| Formula | Symmetry | Case | Functional | Remark | Result |
|---|---|---|---|---|---|
| the gas-phase oxidative addition Ir(hfac)(CO) + N2H4 → Ir(hfac)(NH2)2(CO) | - | hfac: hexafluoroacetylacetonate | transition-state theory with Eckart tunneling on r2SCAN-D4//ωB97X-D3(BJ) | the same calculation in ωB97M-V missed its lab check on rates; spin-contaminated; overstated, as the saddle lies below the reactants; may be far slower at low pressure | log10 of the bimolecular rate constant in cm³/(molecule·s) at 100 °C (high-pressure limit) -9.4; log10 of the bimolecular rate constant in cm³/(molecule·s) at 200 °C (high-pressure limit) -9.5; log10 of the bimolecular rate constant in cm³/(molecule·s) at 300 °C (high-pressure limit) -10.0; log10 of the bimolecular rate constant in cm³/(molecule·s) at 400 °C (high-pressure limit) -10.5 |
| reaction H2* → 2 H* on Al-terminated Al3Ta(110) precovered with 21.5 H per nm² | - | supercell area of 1.4 nm² | optB88-vdW//rev-vdW-DF2 | the same calculation in rev-vdW-DF2 missed its lab check on clean surfaces' barriers; the barrier may be too high, as the path starts above the reactants' lowest state; the layer rearranges into a higher form than its reference, and a lower one may exist; the layer is metastable | forward activation barrier from the adsorbed reactant 1.39 eV; apparent activation energy relative to the gas-phase reactant 1.28 eV; difference in gas-referenced transition-state energy between the covered and clean surfaces (covered − clean) 0.32 eV |
| h-boron nitride | P6₃/mmc | B(N)-Si(B) associate, S = 1/2 center of roughly Cs symmetry in charge state 0, lattice constants from experiment | PBEsol on HSE06 geometries | - | integrated spin density summed over all B sites 0.64 electrons; integrated spin density summed over all N sites 0.25 electrons; integrated spin density summed over all Si sites 0.11 electrons |
| bare Ta(110) | - | Cl atom (in Cl4W; bonded to W, and to 3 Ta of the surface; one of 4 alike) of the adsorbed product of the step WCl5 → WCl4* + Cl*, coverage 0.81 per nm² | r2SCAN on r2SCAN+rVV10 geometries | the product may have lower forms | ground-state q_Bader(Cl) -0.71 e; Q_Bader of Cl (final state, incl. core-hole charge) -0.19 e; core-hole-induced increase in the adsorbate's Bader electron count (overestimates CT) 0.64 |
| decomposition of SiH₃N(CH₃)₂* to SiH₂N(CH₃)₂* + H* over Ni/Si-terminated NiSi(111) in the presence of coadsorbed N(CH₃)₂ (3.5 nm⁻²) | - | supercell area of 1.16 nm² | harmonic transition-state theory on optB88-vdW//rev-vdW-DF2 | the same calculation in rev-vdW-DF2 missed its lab check on clean surfaces' barriers; an adsorbed state may be short-lived; the barrier may be far too high, as the path may not begin at the reactant's lowest pose; getting through the layer probably has a higher barrier; may be too fast, as any rise to the separated fragments isn't counted | log10 of the forward rate constant in s⁻¹ at 200 °C 3.3; log10 of the forward rate constant in s⁻¹ at 300 °C 4.6; log10 of the forward rate constant in s⁻¹ at 400 °C 5.5 |
| HfSiO4 | I41/amd | vanadium (V, which isn't a vacancy) on Hf's site, charge -1, spin 1, about Cs symmetry, nucleus: O with 1 Si at 1.62 Å, 1 V at 2.16 Å and 1 Hf at 2.21 Å, 2.16 Å from the atom with the most spin | PBEsol on HSE06 geometries | - | isotropic hyperfine parameter a for ¹⁷O 1.91 MHz; ¹⁷O anisotropic HFCC A_aniso (A∥ = A_iso + 2A_aniso) 0.54 MHz; e²qQ/h for ¹⁷O 3.00 MHz; net unpaired spin inside the atomic Voronoi polyhedron 0.022 electrons |
| amorphous In-Zn oxide (In:Zn = 1:5) | - | Zn atom (neighbours O at 1.93, 2.00 and 2.07 Å; H at 1.62 Å; nearest metal Zn at 2.57 Å; 1.62 Å from the defect) at an O vacancy holding one H (charge +1; as H on metal; the missing O was bonded to 4 Zn; nearest metals Zn at 1.9 Å, Zn at 2.0 Å, Zn at 2.1 Å, Zn at 3.1 Å and Zn at 3.1 Å) | r2SCAN ΔSCF | not checked against measurements; a learned potential made the glass; without the cell's charged background, about 0.2 eV higher per unit of positive charge | ΔE_B(Zn 2p) with respect to the pristine-film Zn average 0.47 eV |
| Ti(N(CH₃)₂)4(g) + 2 SiH₂Cl₂(g) → TiSi₂(s) + 2 HN(CH₃)₂↑ + 2 CH₃NCH₂↑ + 4 HCl↑ | - | - | optB88-vdW//rev-vdW-DF2 | this method missed its lab check, putting depositions too far uphill | reaction energy (electronic) 6.00 eV; Δ_rG at 200 °C, p_i = 1 bar for every gas 2.57 eV; Δ_rG at 300 °C, p_i = 1 bar for every gas 1.90 eV; Δ_rG at 400 °C, p_i = 1 bar for every gas 1.23 eV |